DFT results

Cd3ZnS4 (P-43m)
functional: hybrid DFT (HSE06)
calculated band gap: 2.31 eV

La₁₆Si₁₁Sb (P4̄)
functional: DFT (r2SCAN)
density: 5.34 g/cm³
energy above competing phases: 3 meV/atom
cohesive energy: 4.98 eV/atom
states at Fermi level: 0.51 per eV per atom

KTl₂BSe₃ (P2₁/m), (101̄)-oriented surface
functional: r²SCAN+rVV10
surface energy: 0.24 J/m2

TaCo₂B₃ (Pnma)
functional: DFT (r2SCAN)
formation energy: -0.50 eV/atom